First-principles data

ωB97M-V/SMD//B3LYP-D4 with no outer waters predicts that the aqueous species PtCl2(OH)3(H2O)⁻ (geometry: octahedral, multiplicity: 1) has a WBI(Pt–Cl) of 0.45, a lowest Pt–OH WBI of 0.49, a maximum platinum–hydroxide bond order (Wiberg) of 0.61 and a WBI(Pt–OH₂) of 0.26.

rev-vdW-DF2 predicts that Al(CH3CH(CH2)CH3)2Cp adsorbed on Al-terminated RuAl(100) (remark: this method missed its lab check on binding energies) has an adsorption Gibbs free energy ΔG_ads(T, p) at T = 200 °C and p = 10 Pa, harmonic approximation of -0.28 eV, an adsorption Gibbs free energy ΔG_ads(T, p) at T = 300 °C and p = 10 Pa, harmonic approximation of 0.05 eV and an adsorption Gibbs free energy ΔG_ads(T, p) at T = 400 °C and p = 10 Pa, harmonic approximation of 0.38 eV.

transition-state theory on optB88-vdW//r2SCAN+rVV10 predicts that the reaction nPrCOOH → C4H7O* + O* + H* (in which further bonds part too; nPrCOOH = butanoic acid) on clean (110) surface of molybdenum (supercell area 1.12 nm², p_gas = 10 Pa) (remark: r2SCAN+rVV10 missed its lab check on sticking probabilities) has an Arrhenius activation energy Ea with the adsorbed state as initial state, T = 250 °C of 0.34 eV, a log10 of the forward rate constant from the adsorbed state (s⁻¹) at 250 °C of 9.3 and a log10 of the probability of reaction per gas-surface collision at 250 °C of 0.0.

DFT-HSE06 gives copper in an interstitial position in rutile SnO2 (P4_2/mnm) (remark: a lower state may be missing; less sure for a partly filled d or f shell; the host's gap may be too narrow; this method missed its lab check) a (+2/+1) charge transition level above the VBM of 2.30 eV and a (+2/+1) charge transition level below the CBM of 0.56 eV.

ωB97X-D3(BJ) gives gaseous Fe(CO)3(OH2)⁻ (doublet, in loosely held pieces, anion of: aquatricarbonyliron) (remark: a ground state's spin is unsure) a shortest d(Fe–C) of 1.781 Å.

DFT-PBEsol predicts that Hf-substituted brookite TiO2 (4 Hf replacing Ti per 8 formula units) (one quasi-random realization, no residual stress) (remark: the same calculation in r2SCAN+rVV10 missed its lab check; these methods wrongly put other TiO2 phases below rutile; the brookite cell's phonons weren't tested) has an energy relative to rutile of -45.3 meV per formula unit.

r2SCAN on HSE06 geometries predicts that N on O's site next to a vacancy of O in HfSiO4 (I41/amd) (charge +2, spin 1/2, about Cs symmetry, nucleus: N with 1 Si at 1.77 Å and 2 Hf at 2.20 to 2.26 Å, part of the defect and with the most spin) has a ¹⁴N nuclear quadrupole coupling constant of 5.16 MHz and a N↑ − N↓ in the atom's Voronoi cell of 0.852 electrons.

PBE0-D3(BJ) predicts that the gas-phase reaction Al(OiPr)3 + H2O → Al(OH)(OiPr)2 + iPrOH (remark: not checked against measurements) has an enthalpy of reaction at 298 K of 2.1 kJ/mol and an entropy change of the reaction at 298 K and 1 bar of 45 J/(mol K).

r2SCAN+rVV10 predicts that polar orthorhombic (Pca2_1) HfO2, La on 6.25% of cation sites, Gd on 6.25% of cation sites, compensating O vacancies on 3.12% of O sites (no applied stress, random alloy modelled by one Hf28La2Gd2O62 SQS, single-domain, axis convention: 1 the longest axis, 3 parallel to P on the fluorite-referenced branch) (remark: not checked against measurements) has a stiffness coefficient C44 of 67 GPa, a stiffness coefficient C55 of 69 GPa and a stiffness coefficient C66 of 90 GPa.

DFT-r2SCAN predicts that wurtzite AlN co-doped with Zn (16.7% of cation sites) and Ti (16.7% of cation sites) ((0001) thin film under +2% biaxial strain, one quasirandom Al32Zn8Ti8N48 supercell) (remark: not checked against measurements) has a piezoelectrically stiffened longitudinal sound velocity along the c axis of 8.62 km/s.

ωB97M-V//r2SCAN+rVV10 gives SiH2 on trimethylsilylated α-cristobalite SiO2(101) (2.4 OSiMe3 and 2.4 OH per nm²) (molecularly adsorbed at 0.61 per nm²) (remark: not checked against measurements; distant slab atoms move, so it may depend on the cell's size; one of several forms of this termination; at best metastable, as a reacted form is lower in r2SCAN+rVV10) an adsorption energy, negative when adsorption is favourable of -1.05 eV.

ωB97M-V//ωB97X-D3(BJ) predicts that gaseous MnBr(CO)2 (name: bromodicarbonylmanganese) (remark: a ground state's spin is unsure; spin-contaminated) has a change in anion energy upon geometry optimization from the neutral structure of -0.41 eV.

PBEsol with a finer k-mesh on r2SCAN+rVV10 geometries gives a shorted capacitor of tetragonal (P4mm) PbZr0.5Ti0.5O3 (001) between Pt(001) electrodes (17 cation planes thick, ending in (Zr,Ti)O2, ordered alloy, fcc Pt strained to fit the film, abrupt single-domain model) (remark: the same calculation in r2SCAN+rVV10 missed its lab check; includes any change in the interface's bonding) a Φn(P away from electrode) − Φn(P toward electrode) of 0.43 eV.

HISS predicts that one added water molecule (whole or as two hydroxyls) in amorphous InGaZnO4 (cooled at 3 K/ps) (mean over sites beside voids) (remark: a learned potential made the glass; not checked against measurements, and a related check on crystals missed) has an energy of the dissociated state (two OH groups) relative to the molecular state of -0.55 eV.

r2SCAN+rVV10 predicts that F2 on the Si(100)-(2×1):F surface, one F on every dimer atom (molecularly adsorbed at 0.85 per nm²) (remark: not checked against measurements; at best metastable, as a reacted form is lower in r2SCAN+rVV10) has an adsorption energy, negative when adsorption is favourable of -0.23 eV.

DFT-r2SCAN predicts that a defect pair of a zirconium substitutional on aluminum and an aluminum-site vacancy in wurtzite AlN (P6_3mc) (in the energetically most favorable arrangement on its migration route) (remark: a rival form or path lies close; not checked against measurements) has a lowest principal value of the force dipole tensor at defect charge q = -2, Fermi level at the top of the valence band (positive when it dilates the crystal) of -11.6 eV, a median eigenvalue of Pij for q = -2 and EF = Ev (positive = lattice expansion) of 28.0 eV and a highest elastic dipole principal value for the defect with charge -2, Fermi level at the top of the valence band (expansion positive) of 30.6 eV.

harmonic transition-state theory on RPBE//rev-vdW-DF2 gives the Langmuir–Hinshelwood step cyclo[C(C(C)(CH3))CHCC(CH2)CHCH](a) + O(a) → cyclo[C(C(C)(CH3))CCC(CH2)CHCH](a) + OH(a) over Ru(0001) (remark: the barrier may be too low, as DFT didn't follow the whole path) a base-10 logarithm of the per-site forward rate constant in s⁻¹ at 200 °C and unit coverages of -5.4, a base-10 logarithm of the per-site forward rate constant in s⁻¹ at 300 °C and unit coverages of -2.1, a base-10 logarithm of the per-site forward rate constant in s⁻¹ at 400 °C and unit coverages of 0.3 and a log10 of the reverse rate constant in s⁻¹ at 300 °C, per site at unit coverages of 2.4.

PBEsol + Boltzmann transport with a constant mean free path predicts that B2 ZrRu (Pm-3m) (r2SCAN structure) (remark: the same calculation in r2SCAN missed its lab check) has an apparent charge-carrier density from the modulus of the mean Hall constant at 295 K of 3.37 ×10²² cm⁻³ and a Hall mobility μH at 295 K per nanometer of mean free path of 1.10 cm²/Vs.

When TiN (Fm-3m) is measured, the work function is 4.5 eV. DFT-PBEsol gives the TiN(331) surface (Fm-3m) (miscut from nitrogen-terminated (111), not reconstructed, second most favorable edge in PBEsol at the middle of the chemical potential range, most undercoordinated atom N with 2 neighbors, 0.33 N atoms per period above the bulk-plus-terrace count) (remark: not checked against measurements) a WF of 7.42 eV.

r2SCAN+rVV10//rev-vdW-DF2 predicts that NHN* → N2* + H* on the Mo/N-terminated β-Mo2N(001) surface (remark: the same calculation in rev-vdW-DF2 missed its lab check) has a transition-state energy relative to the adsorbed reactant of 0.96 eV.

DFT-r2SCAN gives an O atom (neighbours Zn at 1.90 Å (which has 4 O), Ga at 1.97 Å (5 O), Zn at 2.02 Å (4 O), Zn at 2.24 Å (4 O)) in amorphous Ga-Zn mixed oxide with a molar Ga-to-Zn ratio of 1:2 (pristine, quenched model 2) (remark: not checked against measurements; a learned potential made the glass) an initial-state O 1s core-level shift (CLS) from the mean O binding energy in the defect-free film of 0.38 eV.

ωB97M-V/SMD//B3LYP-D4 with no outer waters predicts that aqueous [Ti(C6H7O7)(OH)(H2O)3]²⁺ (distorted octahedral, singlet, ligand bound by 1 alcohol O and 1 carboxyl O, protonated at carboxyl O ×3; ligand, in any protonation state: citrate) has a Ti IAO atomic charge of 1.52 e, an intrinsic atomic orbital charge on the citrate ligand of 0.04 e, an average IAO charge per water ligand of 0.22 e, an IAO charge on the hydroxide ligand of -0.21 e and a most positive IAO partial charge among the hydrogen atoms of 0.455 e.

DFT-r2SCAN gives Ba3Cd2As4 (C2/m) (r2SCAN structure, axes b < c < a) (remark: without dispersion, so weakly bound layers or chains may lie too far apart; its Fermi surface is small, so slight doping could change this greatly; it has a gap, or nearly one, in some functional, so may be no metal) a constant-mean-free-path ρλ (harmonic mean over the three principal axes) of 264 ×10⁻¹⁶ Ω m².

r2SCAN+rVV10 gives the reaction Mo(C6H6)2 → C12H11Mo* + H* (by C-H scission) at a full inhibitor layer of aniline (bound by aniline → C6H6N* + ½ H2; 2.0 per nm²), less one molecule per cell, on bare W(110) (1.48 nm² cell) (remark: not checked against measurements; an unconfirmed saddle) an Ea from the adsorbed state of 0.07 eV.

r2SCAN+rVV10//rev-vdW-DF2 gives Co/Si-terminated CoSi(100) with adsorbed CH3N(CH2)CH2CHN(CH2)CH3 (remark: the same calculation in rev-vdW-DF2 missed its lab check; the slab's lower magnetic state isn't used) a formation energy relative to CH4(g), NH3(g) and H2(g) of 5.82 eV.

LAK on r2SCAN geometries gives an O atom (bonded to 3 In; 3.52 Å from the defect) at interstitial H (charge -1; as H on metal; nearest metals In at 1.9 Å, In at 2.0 Å, In at 2.7 Å, In at 2.9 Å and In at 3.4 Å) in amorphous In-Zn mixed oxide with a molar In-to-Zn ratio of 5:1 (remark: such values missed their lab check; a learned potential made the glass; usually not the lowest form at this charge; includes a lasting rearrangement of the glass) an oxygen-17 quadrupolar coupling C_Q of 3.16 MHz.

optB88-vdW//rev-vdW-DF2 predicts that PH(ads) on Si-terminated MoSi2(112), tetragonal phase (remark: the same calculation in rev-vdW-DF2 missed its lab check) has a formation energy referenced to gas-phase PH3 and H2 of -0.84 eV.

ωB97M-V/SMD//B3LYP-D4 with no outer waters gives the aqueous conversion of [In(NH3)(OH)(H2O)4]²⁺ (octahedral, singlet) to [In(NH3)(OH)(H2O)5]²⁺ (pentagonal bipyramidal, singlet) (liquid water as the balancing species) (remark: not checked against measurements) a ΔG° at 25 °C of 12.5 kJ/mol.

DFT-HSE06 predicts that O vacancy with 2 added H atoms near the amorphous HfO2/amorphous InGaZnO4 interface (6.3 Å into the a-InGaZnO4 from interface 1) (remark: one site in one model; a nearby site is lower; a lower state of another sort isn't counted; a lower structure may be missing; the passivant doesn't stay bonded at the defect; includes a wider rearrangement of the stack; not checked against measurements) has an energy required to remove 2 H as free atoms, with the charge staying at +2 of 5.71 eV, an Eb relative to 2 free H atoms (positive if bound), EF at the VBM of a-InGaZnO4 of 10.67 eV and a total binding energy with respect to 2 isolated H atoms (positive = stable), Fermi level at the middle of the a-InGaZnO4 band gap of 8.05 eV.

ωB97M-V//ωB97X-D3(BJ) gives the gas-phase dissociation GeH2(OMe)2⁺ → GeH2(OMe)⁺ + OCH3 (remark: not checked against measurements) a ΔE_diss(0 K) of 1.60 eV.

LDA on r2SCAN+rVV10 geometries gives a free-standing (011) film of 8 cation layers cut from polar orthorhombic (Pca21) HfO2 (polar axis c, with 3 × (O added as a peroxide) on each face per 37 Å² cell) (remark: not checked against measurements; includes the effect of the field from its faces' net charge; rough, as the bare film leaves this phase) an energy of the peroxide-bearing film minus that of the bare film and the O2 consumed, per added O of 0.334 eV.

a collision-limit estimate on ωB97M(2)//PBE0-D3(BJ) predicts that the gas-phase reaction [Zn(NMe2)2]2 → 2 Zn(NMe2)2 (remark: not checked against measurements) has an upper limit of log10 k∞ (k∞ in s⁻¹) at 200 °C of 1.7, an upper limit of log10 k∞ (k∞ in s⁻¹) at 300 °C of 4.7 and an upper limit of log10 k∞ (k∞ in s⁻¹) at 400 °C of 6.8.